We ran OFR2 on Ti2NbCu (Fm-3m) and found that its atomic volume is 15.3 A^3/atom.